Computed values

Compound; Space group; Case; Functional; Remark; Result; observed
Si5GeN8; Cc; -0.8% uniaxial strain along [100]; r²SCAN; -; volume 10.7 Å³/atom; -
NiCu7In4; P-3m1; -; SCAN; -; density of states within about 0.4 eV of the Fermi level 0.255 states/eV per atom; -
Y2InN3; P-3m1; on the lattice of Sc2InN3; HSEsol; -; theoretical band gap 2.03 eV; -
WRuN; I-4m2; -; r²SCAN; -; density of states within about 0.2 eV of the Fermi level 0.724 states/eV per atom; -
HfSnO4; I41/a; -; MACE-MPA-0+D3(BJ) (machine-learned potential); -; formation energy -2.78 eV/atom; -
Pb2ZrSnO6; Amm2; -; LDA; -; hole mass (harmonic mean over directions) 0.640 m_e; -
Mg3Sb2; P-3m1; +0.5% biaxial strain in the (11-20) plane; GGA-PBEsol; -; lowest optical phonon at the zone centre (negative if imaginary) 74.51 cm⁻¹; -
Ga4PAs3; Amm2; +3% biaxial strain in the (001) plane, other dimensions held; GGA-PBEsol; without LO-TO splitting; highest zone-center phonon frequency 313 cm-1; -
Ni; Fm-3m; -; GGA-PBEsol; -; "density of states within about 0.2 eV of the Fermi level 1.631 states/eV per atom; mean Fermi velocity 2.919 10⁵ m/s; spin polarisation near the Fermi level -79.17 %; shear modulus (Hill average) 109.6 GPa; Young's modulus (Hill average) 283.8 GPa; elastic constant C11 321.7 GPa"; shear modulus 79 GPa (soft-annealed), Young's modulus 199.5 GPa (fcc), C11 250 GPa (single crystal, 298 K, demagnetised)
rutile (TiO2); -; +2.4% biaxial strain in the (001) plane, other dimensions held; GGA-PBE; -; theoretical band gap 1.89 eV; unstrained TiO2 (rutile, P42/mnm): band gap 3.03 eV (direct forbidden)
PdCo11; Pmm2; at 10 GPa; MACE-MPA-0 (machine-learned potential); -; volume 10.8 Å³/atom; -
Fe3Si; Pm-3m; -; SevenNet-l3i5 (machine-learned potential); -; lowest optical phonon at the zone centre (negative if imaginary) 179.7 cm⁻¹; -
AlGa3N4; Cc; -; GGA-PBE; doubtful: it includes the strain energy of another functional's geometry; energy relative to the Cm order with 42% unlike pairs -1.163 meV/atom; -
HfTiSi4; Amm2; -1% uniaxial strain along [001]; SevenNet-0 (machine-learned potential); -; volume 15.5 Å³/atom; -
Al4P3As; R3m; +6.75% shear strain between [1-100] and [0001]; GW (G0W0 from PBEsol); -; theoretical band gap 1.80 eV; -
SrLaCuO4; I4mm; +1.5% biaxial strain in the (001) plane; GGA-PBEsol; -; volume 13.1 Å³/atom; -